DFT results

1. BaMo2F8 [Immm], (010) surface, 8.3 Å film: WC (remark: not the ground state; doubtful: it includes the strain energy of another functional's geometry) specific surface energy 0.10 J/m²
2. Ir2B3 [P63/mmc], (10-10) surface, 8.0 Å film: r2SCAN+D3(BJ)-ATM specific surface energy 2.00 J/m²
3. MgZn2Te3 (magnesium zinc telluride) [No. 119], (100) facet, 10.9 Å thick: DFT-PBEsol specific surface energy 0.34 J/m²
4. intermetallic ScRuPtSn [No. 119], (100) facet, 10.7 Å thick: DFT-PBEsol specific surface energy 1.77 J/m²
5. CaLaSe2 (calcium lanthanum selenide) [No. 141], (001) facet, 8.9 Å thick: PET-OMAD-S (machine-learned potential) specific surface energy 0.43 J/m²
6. intermetallic MnRh5In4 [No. 123], (101) facet, 9.3 Å thick: DFT-PBEsol specific surface energy 2.11 J/m²
7. GeTe4Y5 [No. 87], (001) facet, 12.0 Å thick: DFT (LDA) (remark: doubtful: it includes the strain energy of another functional's geometry) specific surface energy 0.65 J/m²
8. SrGaP (strontium gallium phosphide) [No. 62], (100) facet, 10.8 Å thick: DFT-r2SCAN specific surface energy 0.99 J/m²
9. intermetallic Rh8Pt [No. 139], (100) facet, 8.1 Å thick: r2SCAN+SOC (remark: doubtful: it includes the strain energy of another functional's geometry) specific surface energy 2.60 J/m²
10. intermetallic CaPt2Ga2 [No. 139], (100) facet, 4.1 Å thick: MS-B86bl (remark: doubtful: it includes the strain energy of another functional's geometry) specific surface energy 1.08 J/m²
11. ordered Cd0.5Zn0.5S [No. 115], (100) facet, 5.9 Å thick: DFT-r2SCAN specific surface energy 0.53 J/m²
12. BaSn2Te3 (barium tin telluride) [No. 2], (010) facet, 20.9 Å thick: DFT (LDA) (remark: doubtful: it includes the strain energy of another functional's geometry) specific surface energy 0.39 J/m²